CsCuCrSe3 in Cmcm by GGA-PBE => theoretical density 5.25 g/cm3, signed distance to the hull of all other phases (positive above) 31 meV per atom, cohesive energy 3.31 eV atom⁻¹, total DOS at the Fermi energy 0.53 per eV per atom
GdU2O5F in Imm2 by r²SCAN => theoretical density 9.85 g/cm3, cohesive energy 7.14 eV atom⁻¹
tetragonal Ba2Zr5O9 in P4/mmm, #123 by r²SCAN => theoretical density 6.14 g/cm3, signed distance to the hull of all other phases (positive above) 114 meV per atom, cohesive energy 6.85 eV atom⁻¹, total DOS at the Fermi energy 0.22 per eV per atom
orthorhombic RbCuZrSe3 in Cmcm, #63 by r²SCAN => theoretical density 5.17 g/cm3, signed distance to the hull of all other phases (positive above) -73 meV per atom, cohesive energy 4.32 eV atom⁻¹
monoclinic La5Fe2O12 in C2, #5 by r2SCAN+U => theoretical density 5.86 g/cm3, signed distance to the hull of all other phases (positive above) 80 meV per atom
defect chalcopyrite cadmium indium selenide in I-4, #82 by r2SCAN+rVV10 => theoretical density 5.46 g/cm3, signed distance to the hull of all other phases (positive above) -25 meV per atom, cohesive energy 3.20 eV atom⁻¹; vs experimental value: density = 5.54 g/cm³ (β)
cubic potassium orthovanadate in I-43m, #217 by r²SCAN => theoretical density 2.76 g/cm3, cohesive energy 4.62 eV atom⁻¹
tetragonal Mg2Ni6BH in P4/mmm, #123 by r²SCAN => theoretical density 6.62 g/cm3, signed distance to the hull of all other phases (positive above) 21 meV per atom, cohesive energy 4.21 eV atom⁻¹, total DOS at the Fermi energy 0.08 per eV per atom